{"compound": "Ir(111) with adsorbed CH3CH2C(O)CHCHCHCH", "method": "RPBE//rev-vdW-DF2", "remark": "the same calculation in rev-vdW-DF2 missed its lab check", "E_form (ref. CH4(g), H2O(g), H2(g)) [eV]": 8.23}
{"compound": "the reaction NH3* + O* → NH2* + OH* on Si-terminated C54-TiSi2(111)", "method": "rev-vdW-DF2", "remark": "this method missed its lab check", "E_a relative to separately adsorbed reactants [eV]": 0.58}
{"compound": "monoclinic hafnium(IV) oxide", "system": "defect pair of a Sr-on-Hf substitution and H in an interstitial position, spin magnetic moments of 1 and 0 μB in charge states -2 and -3, respectively", "method": "DFT (r2SCAN)", "remark": "one charge is never the lowest (negative U); the pair isn't bound at some charges; one vibration describes it poorly; such values missed their lab check", "HR factor, q = -2, starting at the q = -3 geometry": 53, "ħω_eff, charge state q = -2, along the -2/-3 configuration coordinate [meV]": 23, "HR factor, q = -3, starting at the q = -2 geometry": 65, "ħω_eff, charge state q = -3, along the -2/-3 configuration coordinate [meV]": 30}
{"compound": "hexagonal lanthanum sesquioxide", "system": "Sn in an interstitial position, in the lowest-energy configuration along its migration path", "method": "DFT (r2SCAN)", "remark": "not checked against measurements", "lowest principal elastic dipole moment at charge 0 (positive sign: defect expands the lattice) [eV]": 19.0, "median of the three elastic dipole tensor eigenvalues for the defect with charge 0 (positive when the crystal tends to expand) [eV]": 29.5, "P_1 in the 0 charge state (elastic dipole principal values ordered P_1 ≥ P_2 ≥ P_3, positive for dilatation of the crystal) [eV]": 34.8}
{"compound": "amorphous mixed oxide of indium, gallium and zinc in the atomic proportions 1:2:1", "system": "In atom (neighbours O at 2.07, 2.09, 2.11, 2.15 and 2.34 Å; nearest metal Ga at 3.10 Å; 6.45 Å from the defect) at an O vacancy holding one H (charge 0; as H on metal; the missing O was bonded to 1 In and 2 Ga; nearest metals Ga at 1.9 Å, Ga at 1.9 Å, Zn at 3.0 Å, Ga at 3.1 Å and Ga at 3.2 Å)", "method": "LAK on r2SCAN geometries", "remark": "a learned potential made the glass; this form is never the stable one in HSE06", "s-orbital spin population in the atom's PAW sphere [electrons]": 0.005, "l = 1 projected spin population in the atom's PAW augmentation sphere [electrons]": 0.006, "d-projected spin population within the atomic PAW sphere [electrons]": 0.007}
{"compound": "gas-phase protolysis RuCp2 + HCOOH → Ru(HCOO)Cp + CpH", "method": "ωB97M-V//ωB97X-D3(BJ)", "remark": "this method missed its lab check on activation energies; the saddle lies below the separated products", "enthalpic barrier at 298 K from infinitely separated reactants along the singlet reaction path [kJ mol⁻¹]": 190.0}
{"compound": "amorphous InGaZnO4", "system": "O atom (bonded to 2 In, 1 Ga and 1 Zn; 2.80 Å from the defect) at an O vacancy holding one H (charge +1; as H on metal; the missing O was bonded to 3 In and 1 Ga; nearest metals Ga at 1.9 Å, In at 2.2 Å, In at 2.4 Å, In at 2.6 Å and Ga at 3.6 Å)", "method": "HSE06 on r2SCAN geometries", "remark": "such values missed their lab check; a learned potential made the glass", "electric quadrupole coupling constant C_Q of the O-17 nucleus [MHz]": 4.72}
{"compound": "H2O on clean α-MoO3(010)", "system": "molecularly adsorbed at 0.77 per nm²", "method": "r2SCAN+rVV10", "slab deformation energy [eV]": 0.05, "distortion energy of the adsorbate, E_dist,ads [eV]": 0.01, "ΔE_int of the deformed adsorbate and slab [eV]": -0.43, "nonlocal dispersion contribution to the adsorption energy [eV]": -0.13, "change in vibrational zero-point energy (ZPE) due to adsorption [eV]": 0.06, "highest harmonic wavenumber of the adsorbate [cm^-1]": 3882}
{"compound": "Rh atom dissolved interstitially in amorphous Ni60Nb40", "system": "inserted into the largest voids, then relaxed, average over sites", "method": "PBEsol on r2SCAN geometries", "remark": "the same calculation in r2SCAN missed its lab check; a learned potential made the glass; other atoms move most in some hops; single hops understate the barrier to diffusion", "lowest hopping barrier (single jump) [eV]": 1.29}
{"compound": "Al(CH3CH(CH2)CH3)2(CH2CHCH2) adsorbed on Al/Co-terminated CoAl(110)", "method": "RPBE//rev-vdW-DF2", "remark": "the same calculation in rev-vdW-DF2 missed its lab check; a bond is so stretched that an adsorbate may be little more than its pieces; the program warned about an electronic state; some starts fell apart, so it may be short-lived", "adsorption energy E_ads (negative = bound) [eV]": -0.93, "formation energy referenced to solid Al and gas-phase CH4 and H2 [eV]": 9.20}
{"compound": "one additional Zn atom in an amorphous SiO2 network carrying one OH group per six Si atoms", "system": "charge state 0, averaged over cells", "method": "DFT (r2SCAN)", "remark": "not checked against measurements; the glass is a bond-switching model; a lower path may be missing", "migration barrier over 10 Å from the lowest-energy site [eV]": 2.36}
{"compound": "wurtzite gallium mononitride", "space_group": "P63mc", "system": "defect pair of a Fe-on-Ga substitution and H in an interstitial position, charge 0, spin 2, about Cs symmetry, nucleus: Ga with 4 N at 1.92 to 1.96 Å, 3.25 Å from the atom with the most spin, mean of 2 alike", "method": "PBEsol on HSE06 geometries", "⁶⁹Ga quadrupole coupling constant [MHz]": -4.58, "Voronoi spin population of the atom [electrons]": 0.014}
{"compound": "wurtzite zinc monoxide", "space_group": "P63mc", "system": "defect pair of a S-on-O substitution and a vacancy on the O sublattice, charge 0, atom: S with 4 Zn at 2.24 to 2.27 Å, part of the defect", "method": "r2SCAN ΔSCF", "remark": "such values missed their lab check, which had only other elements", "S 2p core-level binding energy shift relative to substitutional S on the O site in charge state 0 [eV]": -0.01, "initial-state contribution to the S 2p core-level shift relative to substitutional S on the O site in charge state 0 [eV]": 0.08, "S 2p XPS shift due to final-state effects (referenced to sulfur substituting for oxygen in the 0 charge state) [eV]": -0.09}
{"compound": "amorphous SiO2 with 4.1×10¹⁴ OH/cm²", "system": "MoCl5 adsorbed on a full inhibitor layer of (tert-butyl)(dimethylamino)dimethylsilane (bound by SiMe2(tBu)(NMe2) + H* → SiC6H15* + C2H7N; 2.1 per nm²), surface cell area 1.45 nm², p = 10 Pa", "method": "transition-state theory on optB88-vdW//r2SCAN+rVV10", "remark": "not checked against measurements; one patch of a glass that a learned potential made; the slab has a lower form; with estimated vibrations", "log10 of the equilibrium fractional coverage by the intact molecule at 400 °C, ignoring reactions": -6.4}
{"compound": "amorphous SiC:H with a hydrogen content of 42 at.% (simulation cell Si40C44H60)", "system": "one CH4 molecule, TS at the bottleneck of a single cell, center 1.55 Å from the nearest atom of the guest-free glass, closest contact d(H···H) = 1.59 Å", "method": "r2SCAN+rVV10", "remark": "the glass is a bond-switching model", "net charge of the molecule from Bader analysis [e]": -0.01, "max. bond length (molecule) [Å]": 1.091, "max. atomic displ. (host atoms) [Å]": 1.25, "glass deformation energy E_def [eV]": 0.62}
{"compound": "gaseous Ir(CO)2", "system": "name: dicarbonyliridium", "method": "B2GP-PLYP-D3(BJ)//ωB97X-D3(BJ)", "remark": "not checked against measurements; a ground state's spin is unsure; the ion may have a lower form", "adiabatic IP [eV]": 8.52}
{"compound": "β-trisilicon tetranitride", "space_group": "P63/m", "system": "Rh in an interstitial position, spin magnetic moments of 1 and 2 μB in charge states +2 and +1, respectively", "method": "hybrid DFT (HSE06)", "offset ΔQ of the potential energy curve minima for charge states +2 and +1 [amu^½ Å]": 1.59, "ΔR_max between charge states +2 and +1 [Å]": 0.18}
{"compound": "otherwise H-covered Ge(110)", "system": "reaction SiH2Cl2(g) → SiHCl2* + H* (dissociative adsorption) at two bonded surface atoms (bare Ge and bare Ge), 1.36 nm² cell", "method": "r2SCAN+rVV10", "remark": "this method missed its lab check on barriers", "energy barrier measured from the adsorbed state [eV]": 0.72, "apparent barrier referenced to separated reactants [eV]": 0.34, "activation energy of the reverse reaction [eV]": 2.08, "maximum uphill energy along the reaction pathway, from any state to any later one [eV]": 0.72}
{"compound": "reaction CH3CH(CH3)NC(CH3)NC(CH3)CH3(a) → CH3CH(CH3)NC(CH3)NC(CH2)CH3(a) + H(a) on δ-Ni2Si(100), Ni termination, b < a < c axis convention", "method": "rev-vdW-DF2", "d_TS(C-H), breaking bond [Å]": 1.58, "magnitude of the imaginary frequency at the transition state in the rigid-slab approximation [cm^-1]": 818, "net adsorbate charge at the transition state from Bader analysis [e]": -0.79, "ΔE_ZPE‡ for the forward reaction [eV]": -0.13}
{"compound": "neutral He atom interacting with a neutral La atom in vacuum", "system": "lowest state found, referenced to the free atoms", "method": "scalar-relativistic LDA", "remark": "not checked against measurements", "interatomic potential at 1.4 Å [eV]": 6.009, "interatomic potential at 1.5 Å [eV]": 3.990, "interatomic potential at 1.6 Å [eV]": 2.596, "interatomic potential at 1.8 Å [eV]": 1.036, "interatomic potential at 2 Å [eV]": 0.405, "interatomic potential at 2.2 Å [eV]": 0.164}
{"compound": "heavily doped InP (F-43m) with 3.12% substitution of In by Cd ([Cd] = 6.1×10²⁰ cm⁻³)", "system": "neutral dopants in a periodic supercell, lattice constants fixed at the undoped r2SCAN+rVV10 values, without SOC", "method": "TASK on r2SCAN geometries", "remark": "the same calculation in HSE06 missed its lab check", "increase in the optical gap ΔE_g,opt (undoped host, rigid bands, equal hole density) [eV]": 0.329, "rigid-band optical mass of the undoped host at the same hole density [m_e]": 0.497, "unscreened plasma energy of the undoped host in the rigid-band approximation at the same hole concentration [eV]": 1.30}
{"compound": "single Ru adatom on unpassivated W-terminated WC(0001)", "system": "unreacted with the surface", "method": "RPBE", "remark": "the same calculation in r2SCAN+rVV10 missed its lab check", "adsorption energy relative to the isolated gas-phase atom (positive = exothermic) [eV]": 5.54}
{"compound": "decomposition of surface-bound CCCCC to surface-bound CCC and C2 on aluminum-terminated Al3Ta(110)", "method": "rev-vdW-DF2", "remark": "this method missed its lab check", "energy barrier for the surface reaction from the adsorbed initial state [eV]": 0.94}
{"compound": "amorphous Ga-Zn-O with Ga:Zn = 1:1", "system": "O atom (bonded to 1 Ga and 3 Zn; 3.55 Å from the defect) at interstitial H (charge -1; as H on metal; nearest metals Zn at 1.7 Å, Zn at 1.9 Å, Zn at 2.3 Å, Zn at 2.8 Å and Zn at 3.0 Å)", "method": "DFT (r2SCAN)", "remark": "such values missed their lab check; a learned potential made the glass; usually not the lowest form at this charge; includes a lasting rearrangement of the glass", "electric quadrupole coupling constant C_Q of the O-17 nucleus [MHz]": -3.24, "quadrupole asymmetry parameter η": 0.56}